| crystal | space group | case | functional | remark | substitution energy [eV] |
|---|---|---|---|---|---|
| trigonal SnHfS2Se2 | #156 | I(S) (next to 3 Hf), 1 of 8 replaced | r²SCAN+rVV10 | doubtful: it includes the strain energy of another functional's geometry | 1.0 |